Q: What does HISS give for a (100)-oriented film of ordered Hf0.5Zr0.5TaSi (ca. 8 Å thick, outermost tantalum exchanged for titanium)?
A: The DOS within ~0.2 eV of EF is 0.654 states/eV per atom.

Q: What does DFT (LDA) give for the (10-11) surface of PtAg2 (space group P-3m1) (9.2 Å film) (remark: doubtful)?
A: The DOS within ~0.2 eV of EF is 0.424 states/eV per atom.

Q: What does N12 give for a 2D slab of TiSe2 (space group R-3m) (1L nanosheet)?
A: The DOS within ~0.2 eV of EF is 0.328 states/eV per atom.

Q: What does DFT-HSE06 give for the (101) surface plane of Y5Sc4Rh4 (space group I4/m) (11.8 Å thick film)?
A: The DOS within ~0.2 eV of EF is 0.559 states/eV per atom.

Task: estimate the DFT-PBEsol result for the (100) surface plane of LaRuNiGa2 (space group P4/nmm) (4.3 Å thick film) (remark: doubtful).
Answer: DOS within ~0.2 eV of EF 0.487 states/eV per atom

Q: What does r²SCAN+SOC give for VPt4 (space group I4/m)?
A: The DOS within ~0.2 eV of EF is 1.046 states/eV per atom.

Q: What does DFT-PBEsol give for SrAg2Al2 (space group I4/mmm)?
A: The DOS within ~0.2 eV of EF is 0.499 states/eV per atom, the Hill-averaged shear modulus GH is 24.89 GPa, the E_VRH is 66.24 GPa, the C11 is 93.86 GPa, the C12 is 40.96 GPa and the C13 is 56.71 GPa.

Task: estimate the DFT-HSE06 result for the (10-10) surface plane of Ni6Cu3Sn2Sb (space group P-3m1) (7.2 Å thick film) (remark: doubtful).
Answer: DOS within ~0.2 eV of EF 0.451 states/eV per atom

Task: estimate the DFT-PBEsol result for PdIn2 (space group Fm-3m).
Answer: DOS within ~0.2 eV of EF 0.374 states/eV per atom, mean magnitude of the group velocity on the Fermi surface 11.70 10⁵ m/s, Hill-averaged shear modulus GH 27.42 GPa, E_VRH 74.76 GPa, C11 125.0 GPa and C12 74.21 GPa

Q: What does r²SCAN+SOC give for the (11-20) surface of TaSnSe2 (space group P-6m2) (10.2 Å film) (remark: doubtful)?
A: The DOS within ~0.2 eV of EF is 0.395 states/eV per atom.

Q: What does HISS give for the (001) surface plane of PdSbF6 (space group Fm-3m) (4.2 Å thick film)?
A: The DOS within ~0.2 eV of EF is 0.379 states/eV per atom.

Task: estimate the DFT-PBEsol result for a (100)-oriented film of FePt2Ni (ca. 9 Å thick, outermost iron exchanged for cobalt).
Answer: DOS within ~0.2 eV of EF 1.303 states/eV per atom, spin polarization near the Fermi level -51.07 % and maximum site-projected spin moment 3.062 μB

Q: What does r²SCAN+SOC give for the (11-20) surface plane of PtPd5 (space group P-6m2) (8.2 Å thick film)?
A: The DOS within ~0.2 eV of EF is 2.098 states/eV per atom.

Q: What does TM give for the (110) surface plane of YZrN2 (space group P4/mmm) (9.4 Å thick film)?
A: The DOS within ~0.2 eV of EF is 0.187 states/eV per atom.

Task: estimate the DFT-r2SCAN result for the (010) surface plane of Y5HfN6 (space group C2/m) (15.2 Å thick film).
Answer: DOS within ~0.2 eV of EF 0.229 states/eV per atom

Q: What does MS-PBEl give for the (001) surface plane of Y4CTe2 (space group C2/m) (21.8 Å thick film)?
A: The DOS within ~0.2 eV of EF is 0.592 states/eV per atom.